Computed values

When monoclinic CsGaTe2 (No. 15) is calculated with vdW-DF-cx, the computed band gap is 1.4 eV. We ran hybrid DFT (HSE06) on tetragonal GeW2O6 (No. 136) (temperature: 300) and found that its κL along the highest-κL direction (BTE, HSE06, 300 K) is 23.76 W m-1 K-1, its average isotopically pure lattice thermal conductivity at 300 K (BTE, HSE06) is 21.45 W m-1 K-1, its fraction of the scattering of heat-carrying phonons arising from four-phonon (4ph) processes in an HSE06 Boltzmann transport calculation at 300 K is 3.9 %, its κ-weighted median phonon MFP (HSE06, BTE, 300 K) is 70.0 nm, its κL along a at 300 K (HSE06, BTE) is 19.70 W m-1 K-1 and its HSE06-BTE κl ∥ b at 300 K is 19.70 W m-1 K-1. We ran DFT (r2SCAN) on monoclinic Si2As2O7 (No. 5) and found that its G is 10 GPa and its modulus of elasticity is 25 GPa. When trigonal ordered Mg3As1.5P0.5 (No. 164) (temperature: 900, bands: hse06, carriers: electrons, doping: 19) is calculated with AMSET without the carriers' screening of phonons (r²SCAN's bands fitted to HSE06's, with spin-orbit coupling), the thermoelectric power from AMSET for 10¹⁹ electrons/cm³ at 900 K is -464 μV K⁻¹, the maximum n-type power factor at 900 K (AMSET) is 36.6 μW/(cm K²), the (S²σ)_max along the best-performing axis (n-type, T = 900 K, AMSET) is 42.4 μW/(cm K²), the n-type power factor anisotropy at 900 K (AMSET, best-axis peak over worst-axis value at the same doping) is 1.7 and the ZT at optimal n-type doping (T = 900 K, assumed κL) is 1.43. We ran DFT (r2SCAN) on rhombohedral ScInTeSe(0001) surface (No. 160) and found that its surface energy γ is 0.1 J m-2. When Sb2S5 (P21212) is calculated with r²SCAN+rVV10, the magnetization M is 0.0 μB/atom. We ran DFT (r2SCAN) on hexagonal LiVSe2 (No. 194) and found that its G is 41 GPa and its modulus of elasticity is 97 GPa. We ran DFT-PBEsol on orthorhombic Ru2Ir (No. 63) and found that its mean atomic volume is 14 Å3/atom.